Computed values

With r2SCAN meta-GGA, we obtain for a neutral Sr_Pd center in tetragonal SrHfPd2 (space group P4/mmm) (32-site supercell, all Δμ = 0 relative to the elemental phases) a formation energy E_f of 3.7 eV. Calculations on a neutral V_Ni center (next to 2 Ni, 3 Sb and 3 Sn) in triclinic Ni3Sn2Sb2 (space group P1) (35-site supercell, all Δμ = 0 relative to the elemental phases) with r²SCAN+rVV10 (remark: doubtful: it includes the strain energy of another functional's geometry) yield a formation energy E_f of 0.8 eV. With HSE06 hybrid DFT, we obtain for a neutral V_Te center (site 4 of 4) in rhombohedral CdZn6Se3Te4 (space group R3m) (42-site supercell, all Δμ = 0 relative to the elemental phases) a formation energy E_f of 3.3 eV. With r2SCAN meta-GGA, we obtain for a neutral V_S center (next to 3 Mg and 3 Pb) in trigonal MgPb2S2Se (space group P3m1) (24-site supercell, all Δμ = 0 relative to the elemental phases) a formation energy E_f of 3.0 eV. Calculations on a neutral Hf-on-Ta antisite in Hf5Ta2C7 (space group P-1) (28-atom cell, from the pure elements) with rev-vdW-DF2 (remark: doubtful: it includes the strain energy of another functional's geometry) yield a formation energy E_f of -0.7 eV. Calculations on a neutral V_Ti center in tetragonal Ti2Al5 (space group I4/mmm) (35-atom supercell, Ti-rich conditions) with TPSS (remark: doubtful: it includes the strain energy of another functional's geometry) yield a formation energy E_f of 2.2 eV. Calculations on a neutral Y-on-Ir antisite in Y2VIr3 (space group R-3m) (24-atom cell, from the pure elements) with r²SCAN+SOC yield a formation energy E_f of 3.6 eV. With MACE-MPA-0 (machine-learned potential), we obtain for a neutral La vacancy (site 3 of 3) in La3Ti4O12 (space group Amm2) (38-atom cell, from the pure elements) a formation energy E_f of 5.5 eV. With r2SCAN meta-GGA, we obtain for a neutral Zn-on-In antisite in Ti9ZnIn2 (space group P4/mmm) (24-atom cell, from the pure elements) a formation energy E_f of 0.3 eV. With MACE-MPA-0 (machine-learned potential), we obtain for a neutral P_B center (next to 2 N) in orthorhombic B4N3P (space group Amm2) (64-site supercell, all Δμ = 0 relative to the elemental phases) a formation energy E_f of 3.4 eV. With r²SCAN+SOC, we obtain for a neutral B_i center in tetragonal Y3Au2Al (space group P4/mmm) (24-site supercell, all Δμ = 0 relative to the elemental phases) (remark: doubtful: it includes the strain energy of another functional's geometry) a formation energy E_f of 0.7 eV. Calculations on a neutral N_i center in orthorhombic Ba5TaN4F2 (space group Amm2) (36-site supercell, all Δμ = 0 relative to the elemental phases) with DFT (PBEsol) yield a formation energy E_f of -2.6 eV. Calculations on a neutral C_N center in orthorhombic C3N (space group Cmmm) (32-atom supercell, C-rich conditions) with r²SCAN+D3(BJ) (remark: doubtful) yield a formation energy E_f of 3.2 eV. With MACE-MPA-0 (machine-learned potential), we obtain for a neutral V_Si center in hexagonal Ti3Cr2Si3 (space group P63/mcm) (32-site supercell, all Δμ = 0 relative to the elemental phases) a formation energy E_f of 3.3 eV. Calculations on a neutral Sn-on-Pd antisite (site 1 of 3) in Pd4NiCuSn2 (space group Pmmm) (32-atom cell, from the pure elements) with HSE06 hybrid DFT (remark: doubtful: it includes the strain energy of another functional's geometry) yield a formation energy E_f of 1.6 eV. Calculations on a neutral Au_Pd center in hexagonal SrPd3Au2 (space group P6/mmm) (36-site supercell, all Δμ = 0 relative to the elemental phases) with PET-OMat-S (machine-learned potential) yield a formation energy E_f of -0.3 eV. With DFT-LDA, we obtain for a neutral Al_i center in orthorhombic Ga6AlAsSb6 (space group Imm2) (28-site supercell, all Δμ = 0 relative to the elemental phases) (remark: doubtful: it includes the strain energy of another functional's geometry) a formation energy E_f of 1.9 eV. Calculations on a neutral V_Pt center (site 1 of 4) in tetragonal Pt9Cu2Ga (space group P4/mmm) (48-site supercell, all Δμ = 0 relative to the elemental phases) with MACE-MPA-0 (machine-learned potential) yield a formation energy E_f of 0.7 eV. Calculations on a neutral V_In center (12-fold site) in tetragonal YbCoIn5 (space group P4/mmm) (28-site supercell, all Δμ = 0 relative to the elemental phases) with TM (remark: doubtful: it includes the strain energy of another functional's geometry) yield a formation energy E_f of 1.7 eV. With r²SCAN+SOC, we obtain for a neutral C vacancy (site 2 of 3) in Hf6C5O (space group C2/m) (36-atom cell, from the pure elements) (remark: doubtful: it includes the strain energy of another functional's geometry) a formation energy E_f of 2.3 eV. With BEEF-vdW, we obtain for a neutral H_i center in tetragonal LaPdIn4Ga2 (space group P4/mmm) (32-site supercell, all Δμ = 0 relative to the elemental phases) (remark: doubtful: it includes the strain energy of another functional's geometry) a formation energy E_f of 0.8 eV. Calculations on a neutral Mg_i center in hexagonal Mg14GaSn (space group P-6m2) (32-site supercell, all Δμ = 0 relative to the elemental phases) with HSE06 hybrid DFT (remark: doubtful: it includes the strain energy of another functional's geometry) yield a formation energy E_f of 1.5 eV. With r2SCAN meta-GGA, we obtain for a neutral Br_Cl center (site 4 of 6) in triclinic FrBrCl3 (space group P1) (30-site supercell, all Δμ = 0 relative to the elemental phases) a formation energy E_f of -0.1 eV. Calculations on a neutral Mg_Ti center in tetragonal MgTiZn6 (space group P4/mmm) (32-site supercell, all Δμ = 0 relative to the elemental phases) with AM05 (remark: doubtful: it includes the strain energy of another functional's geometry) yield a formation energy E_f of 0.7 eV.